{"formula": "hydroxylated α-cristobalite SiO2(101) (single silanols, 4.9 OH/nm²)", "case": "band of the O-H stretch of weakly hydrogen-bonded OH bonded to Si (the higher in wavenumber of 2 such; one mode per cell) at the reacting site before the step O-HfI3* + H2S → O-HfI2(SH)* + HI (earlier: HfI4 binds at O-H and loses I as HI), lateral cell size 1.6 nm²", "xc": "GGA-PBEsol", "average bond length for the stretching mode [Å]": 0.977}